DFT results

vitreous SiO₂, one NH3 molecule, single-cell bottleneck in a ring containing 9 silicon and 9 oxygen atoms, center-to-nearest-atom distance 2.17 Å in the pristine glass, closest approach 2.05 Å between H and O / r2SCAN+rVV10 (remark: a learned potential made the glass) / jump length across the barrier: 4.5 Å / largest net atomic displacement in the glass network on barrier crossing: 0.3 Å / single-hop migration barrier from the shallower site (coarser settings): 0.26 eV / energy barrier for that single jump from its lower-energy side at coarser settings: 0.66 eV